First-principles data

According to DD-r2SCAN, the F-C pair (F$_{\mathrm{O}}$–C$_{\mathrm{O}}$) in alpha-aluminum(III) oxide (ground-state structure at each charge state q) (remark: the pair may not be bound; the supercell may bias an open shell's anisotropy; not checked against measurements) has a biaxial strain coefficient of the formation energy ((001) plane, tensile strain positive) in charge state +2, Fermi energy at the valence-band maximum of -81 meV/%, a dE_f/dε for uniaxial stress ∥ [100] (ε > 0 in tension, q = +2, E$_{F}$ = E$_{VBM}$, min. over orientations) of -42 meV/% and a max. dE_f/dε over orientations (uniaxial stress ∥ [100], tensile ε > 0, q = +2, E$_{F}$ = E$_{VBM}$) of -5 meV/%.